Computed values

| formula | symmetry | system | functional | remark | result |
|---|---|---|---|---|---|
| diffusion of the interstitial C in bulk tetragonal WSi2 | - | - | DFT-PBEsol | the same calculation in r2SCAN missed its lab check | E_m 0.92 eV |
| adsorbed Ru atom on Al-terminated RuAl(111) (CsCl type) | - | ideal bulk truncation, energetically most favorable termination | RPBE | the same calculation in r2SCAN missed its lab check on pure metals' adatoms; this ideal face wouldn't be stable in equilibrium; uses lower magnetic states in which it wasn't relaxed | migration energy 1.17 eV; diffusion activation energy Q = E_f + E_m, stoichiometric crystal at 300 °C 1.41 eV |
| ordered Hf₀.₅Zr₀.₅O₂ | Pc, No. 7 | Alᵢ diffusion, an ordered alloy, path: the lowest for long-range travel along one line, charge +3 | DFT-r2SCAN | not checked against measurements | migration energy 2.38 eV |
| wurtzite ZnO | P63mc | Mn migration by the interstitial mechanism, path: the lowest for long-range travel, charge +2 | DFT-PBEsol | not checked against measurements | migration energy 0.49 eV |
| Os | P6₃/mmc, No. 194 | vacancy-mediated Si diffusion, on the Os sublattice, in a pair with one Os vacancy | optB86b-vdW on r2SCAN geometries | not checked against measurements | E_m in the (001) plane 2.48 eV; upper-bound activation energy for migration in three dimensions 2.52 eV; maximum saddle-point energy of the dopant-moving jumps, with the lowest dopant–vacancy pair as zero 0.35 eV; impurity–vacancy binding energy (positive if attractive) 0.50 eV |
| diffusion of the Cu self-interstitial along the (112)[1-10] symmetric tilt grain boundary in θ-CuAl2 | - | - | RPBE | not checked against measurements; may depend on the cell's width | activation energy for migration along [11̄0] 1.10 eV; activation energy for migration along [111̄] 1.10 eV; lowest activation energy for migration along the boundary minus that in the bulk 0.50 eV; migration barrier in the easiest direction minus the bulk's, plus the segregation energy -0.57 eV |
| Re | P63/mmc | Ti migration by the vacancy mechanism, on Re's site, paired with a vacancy of Re | PBEsol on r2SCAN geometries | not checked against measurements | migration barrier in all three dimensions 1.68 eV; maximum saddle-point energy of the dopant-moving jumps, with the lowest dopant–vacancy pair as zero 0.29 eV; impurity–vacancy binding energy (positive if attractive) 0.22 eV |
| Sc adatom on a C15 Al₂Sc(111) slab terminated by Al atoms | - | ideal bulk truncation, energetically most favorable termination | DFT-r2SCAN | this method missed its lab check on pure metals' adatoms; uses lower magnetic states in which it wasn't relaxed | migration energy 1.89 eV; diffusion activation energy Q = E_f + E_m, stoichiometric crystal at 300 °C 2.31 eV |
| atomic Al(ads) on the Al/Zr-terminated (001) plane of CrB-type ZrAl | - | ideal bulk termination | RPBE | the same calculation in r2SCAN missed its lab check on pure metals' adatoms; no saddle was resolved above the path's highest minimum; the saddle point is unconfirmed; uses lower magnetic states in which it wasn't relaxed; this ideal face wouldn't be stable in equilibrium | E_m (∥ [100]) 0.53 eV; migration barrier perpendicular to [100] 1.73 eV |
| tantalum nitride Ta₂N | P3̄1m, No. 162 | Moᵢ diffusion | RPBE on r2SCAN geometries | not checked against measurements; a lower, disordered structure isn't counted | E_m in the (001) plane 0.73 eV; migration barrier in all three dimensions 0.87 eV; solution energy at the highest saddle point, relative to bulk Mo 8.81 eV |
| 4H-SiC | - | Feᵢ diffusion, path: the lowest for long-range travel within one plane, charge +2 | DFT-HSE06 | a change of spin could lower the barrier; not checked against measurements | migration energy 2.48 eV |
| titanium aluminum carbide Ti₂AlC | P6₃/mmc, No. 194 | vacancy-mediated Co diffusion, on the Al sublattice, in a pair with one Al vacancy | HSE06 on r2SCAN geometries | not checked against measurements; a lower path may be missing; a hybrid on so coarse a k-mesh is unreliable in a metal; activation energies built on it missed their lab check | E_m in the (001) plane 0.97 eV |
| anatase TiO₂ | I4₁/amd, No. 141 | Clᵢ diffusion, path: the lowest for long-range travel within one plane, charge -1 | DFT-r2SCAN | not checked against measurements | migration energy 0.59 eV |
| aluminum nitride AlN | - | Hᵢ diffusion, path: the lowest for long-range travel along one line, charge -1 | DFT-PBEsol | not checked against measurements | migration energy 1.67 eV; migration volume (positive if pressure raises the barrier) 0.4 Å³; dE_m/dε for in-plane biaxial strain, (001) plane (ε > 0 in tension) -191 meV/%; change in migration barrier per unit tensile strain, uniaxial stress along [100] -67 meV/% |
| diffusion of the interstitial H along the Σ7 (321)[-111] symmetric tilt grain boundary in diamond-cubic Si | - | q = 0 | DFT-PBEsol | not checked against measurements | activation energy for migration along [1̄11] 0.61 eV; activation energy for migration along [14̄5] 0.61 eV; lowest activation energy for migration along the boundary minus that in the bulk 0.39 eV; migration barrier in the easiest direction minus the bulk's, plus the segregation energy -0.34 eV |
| α-quartz SiO₂ | P3₂21, No. 154 | Hᵢ diffusion, path: the lowest for long-range travel along one line, charge -1 | DFT-PBEsol | not checked against measurements | migration energy 0.21 eV |
| Al₂Lu intermetallic | Fd3̄m, No. 227 | Al–Lu vacancy pair | DFT-r2SCAN | this method missed its lab check on diffusion in compounds | migration energy 0.81 eV; activation energy for diffusion (formation + migration), stoichiometric crystal at 300 °C 4.17 eV |
| hafnium oxide HfO₂ | Pca2₁, No. 29 | Niᵢ diffusion, path: the lowest for long-range travel along one line, charge 0 | DFT-PBEsol | not checked against measurements | migration energy 1.01 eV; migration volume (positive if pressure raises the barrier) 2.8 Å³; dE_m/dε for in-plane biaxial strain, (001) plane (ε > 0 in tension) -76 meV/%; change in migration barrier per unit tensile strain, uniaxial stress along [100] -63 meV/% |
| Ir | - | In–vacancy pair moving on the Ir sublattice, path: the lowest for long-range travel | DFT-r2SCAN | - | migration energy 2.84 eV |
| hafnium boride HfB₂ | P6/mmm, No. 191 | Ruᵢ diffusion | PBEsol on r2SCAN geometries | not checked against measurements | E_m in the (001) plane 2.38 eV; upper-bound activation energy for migration in three dimensions 3.26 eV; energy cost of the true interstitial over the most stable form, where it replaces a host atom on its site 2.11 eV; activation energy for migration as a true interstitial, with no stop on a host atom's site 0.27 eV |
| VN | P-6m2 | Co migration by the interstitial mechanism | PBEsol on r2SCAN geometries | not checked against measurements | migration barrier in all three dimensions 2.70 eV; solution energy at the highest saddle point, relative to bulk Co 9.91 eV |
| tantalum nitride TaN | P6̄m2, No. 187 | Alᵢ diffusion | RPBE on r2SCAN geometries | not checked against measurements | E_m in the (001) plane 2.31 eV; upper-bound activation energy for migration in three dimensions 3.90 eV; solution energy at the highest saddle point, relative to bulk Al 11.58 eV |
| Cu | - | Ru–vacancy pair moving on the Cu sublattice, path: the lowest for long-range travel | DFT-PBEsol | - | migration energy 1.31 eV |
| titanium aluminum nitride TiAlN₂ | I4₁/amd, No. 141 | Siᵢ diffusion, ordered phase of the alloy | PBEsol on r2SCAN geometries | not checked against measurements; a lower, disordered structure isn't counted | E_m along [100] 1.27 eV; migration barrier in all three dimensions 1.33 eV; solution energy at the highest saddle point, relative to bulk Si 10.17 eV |